Relaxed structures from a DFT study of interstitial F at the coherent interface of C54 TiSi2(001) with O-terminated α-quartz SiO2(0001)

They can include metastable forms and reference structures, such as a clean host or a free molecule. Learned potentials proposed many of the starting structures, and made any amorphous part.

A slab (FO36Si53Ti19), relaxed in r2SCAN with the first 18 atoms held:
109
Lattice="7.1153 4.1324 0 -7.1577 4.1324 0 0 0 37.04" pbc="T T F"
Si -4.676 4.954 15.169
Si 0.068 4.98 15.175
Si 4.831 4.99 15.181
O -5.15 3.595 15.866
O -0.385 3.609 15.864
O 4.371 3.619 15.863
O 2.377 1.972 16.343
O -2.396 1.996 16.363
O -0.05 6.122 16.351
Ti -0.74 3.095 17.642
Ti 4.021 3.1 17.641
Ti 1.616 7.224 17.646
Si -3.191 1.908 17.869
Si 1.578 1.91 17.852
Si -0.834 6.043 17.862
Si -0.539 0.388 18.054
Si -2.941 4.523 18.057
Si 1.821 4.516 18.051
O -0.46 1.628 6.484
O -2.864 5.768 6.49
O 1.908 5.769 6.485
O -0.682 2.889 7.468
O 4.078 2.897 7.475
O 1.685 7.028 7.47
Si -0.056 1.504 8.044
Si -2.458 5.641 8.049
Si 2.307 5.642 8.046
O 1.452 1.465 8.556
O -0.948 5.595 8.556
O 3.813 5.598 8.563
O -0.907 0.632 9.104
O -3.31 4.773 9.111
O 1.452 4.772 9.103
Si -4.787 4.984 9.724
Si -0.024 4.98 9.719
Si 4.735 4.978 9.725
O -5.324 3.573 10.291
O -0.555 3.565 10.283
O 4.197 3.567 10.293
O -2.348 1.847 10.997
O 2.394 1.857 10.994
O 0.001 5.982 10.993
Si -1.418 3.038 11.55
Si 3.328 3.041 11.557
Si 0.926 7.173 11.554
O 0.027 0.052 12.187
O -2.357 4.188 12.174
O 2.397 4.193 12.188
O -0.422 2.545 12.725
O 4.318 2.538 12.732
O 1.923 6.679 12.727
Si 0.103 1.162 13.361
Si -2.298 5.289 13.355
Si 2.457 5.301 13.364
O 1.61 1.321 13.903
O -0.797 5.472 13.904
O 3.959 5.484 13.914
O -3.164 4.828 14.639
O 1.583 4.858 14.648
O -0.771 0.734 14.65
Ti -4.345 5.244 20.007
Ti 0.415 5.241 20.005
Ti 5.172 5.241 20.007
Si -4.339 2.508 20.06
Si 0.425 2.505 20.057
Si -1.959 3.818 20.085
Si 2.794 3.815 20.088
Si -1.979 6.64 20.058
Si 0.394 7.947 20.087
Ti 0.439 1.105 22.203
Si -1.918 2.488 22.19
Si 2.841 2.491 22.208
Si -4.376 3.85 22.179
Si 0.392 3.846 22.18
Si 5.143 3.846 22.176
Ti -1.969 5.239 22.203
Ti 2.79 5.24 22.203
Si 0.448 6.617 22.198
Si -0.795 1.774 24.308
Ti -3.152 3.17 24.313
Ti 1.606 3.168 24.344
Si -5.497 4.562 24.338
Si -0.737 4.573 24.315
Si 4.013 4.561 24.32
Si -3.197 5.903 24.331
Si 1.56 5.903 24.341
Ti -0.787 7.296 24.323
Si -0.761 0.441 26.427
Ti -0.783 3.176 26.426
Si 3.949 5.897 26.437
Si 1.61 1.77 26.499
Ti 3.98 3.169 26.461
Si -3.14 4.549 26.475
Si 1.641 4.575 26.515
Si -0.815 5.901 26.472
Ti 1.604 7.292 26.481
Si 0.352 2.471 28.511
Si -2.056 3.858 28.537
Si 0.215 7.903 28.538
Si -4.195 2.449 28.646
Si 2.855 3.989 28.601
Si -1.935 6.524 28.552
Ti -4.399 5.21 28.688
Ti 0.412 5.226 28.72
Ti 5.204 5.23 28.664
Si 1.569 3.212 30.37
Si 1.551 7.32 30.41
Ti 0.233 1.094 30.588
F -1.687 1.067 30.725

A slab (O36Si53Ti19, net moment 1.2 μB), relaxed in r2SCAN with the first 18 atoms held:
108
Lattice="7.1153 4.1324 0 -7.1577 4.1324 0 0 0 37.04" pbc="T T F"
Si -4.676 4.954 15.169
Si 0.068 4.98 15.175
Si 4.831 4.99 15.181
O -5.15 3.595 15.866
O -0.385 3.609 15.864
O 4.371 3.619 15.863
O 2.377 1.972 16.343
O -2.396 1.996 16.363
O -0.05 6.122 16.351
Ti -0.74 3.095 17.642
Ti 4.021 3.1 17.641
Ti 1.616 7.224 17.646
Si -3.191 1.908 17.869
Si 1.578 1.91 17.852
Si -0.834 6.043 17.862
Si -0.539 0.388 18.054
Si -2.941 4.523 18.057
Si 1.821 4.516 18.051
O -0.458 1.627 6.482
O -2.864 5.768 6.488
O 1.909 5.77 6.483
O -0.681 2.888 7.466
O 4.079 2.897 7.474
O 1.686 7.03 7.469
Si -0.055 1.504 8.042
Si -2.457 5.641 8.047
Si 2.308 5.643 8.044
O 1.452 1.465 8.555
O -0.948 5.593 8.553
O 3.814 5.597 8.56
O -0.906 0.632 9.102
O -3.309 4.774 9.109
O 1.452 4.773 9.101
Si -4.786 4.984 9.723
Si -0.024 4.981 9.717
Si 4.735 4.978 9.723
O -5.323 3.572 10.29
O -0.554 3.565 10.282
O 4.198 3.567 10.291
O -2.348 1.848 10.995
O 2.395 1.857 10.993
O 0.001 5.983 10.99
Si -1.417 3.038 11.549
Si 3.329 3.041 11.555
Si 0.927 7.173 11.553
O 0.028 0.053 12.185
O -2.356 4.188 12.172
O 2.398 4.193 12.187
O -0.422 2.545 12.724
O 4.318 2.538 12.73
O 1.922 6.678 12.727
Si 0.103 1.162 13.36
Si -2.298 5.289 13.354
Si 2.457 5.3 13.363
O 1.61 1.32 13.904
O -0.797 5.472 13.904
O 3.959 5.484 13.915
O -0.771 0.734 14.649
O -3.165 4.827 14.637
O 1.583 4.858 14.647
Ti -4.345 5.247 20.007
Ti 0.416 5.243 20.005
Ti 5.174 5.244 20.008
Si -4.338 2.511 20.06
Si 0.427 2.508 20.058
Si -1.958 3.821 20.084
Si 2.795 3.817 20.089
Si -1.979 6.642 20.057
Si 0.394 7.949 20.086
Ti 0.439 1.108 22.202
Si -1.92 2.491 22.191
Si 2.841 2.493 22.208
Si 5.146 3.85 22.175
Si -4.378 3.853 22.18
Si 0.39 3.851 22.182
Ti -1.969 5.242 22.202
Ti 2.789 5.244 22.202
Si 0.449 6.62 22.199
Si -0.792 1.784 24.304
Ti -3.155 3.18 24.313
Ti 1.607 3.172 24.345
Si -5.497 4.572 24.344
Si -0.734 4.582 24.321
Si 4.01 4.559 24.313
Si -3.199 5.898 24.334
Si 1.557 5.904 24.346
Ti -0.788 7.294 24.319
Si -0.742 0.44 26.399
Ti -0.786 3.186 26.429
Si 3.943 5.903 26.415
Si 1.593 1.785 26.518
Ti 3.978 3.166 26.451
Si -3.139 4.56 26.497
Si 1.644 4.571 26.53
Si -0.831 5.904 26.488
Ti 1.597 7.297 26.484
Si 0.18 7.916 28.541
Ti -1.919 1.114 28.552
Si -4.181 2.445 28.638
Si 0.281 2.502 28.551
Si -2.045 3.825 28.588
Si 2.906 3.97 28.622
Si -1.971 6.578 28.602
Ti -4.425 5.21 28.701
Ti 0.419 5.24 28.716
Si 1.57 3.22 30.359
Si 1.544 7.302 30.38
Ti 0.256 1.091 30.596
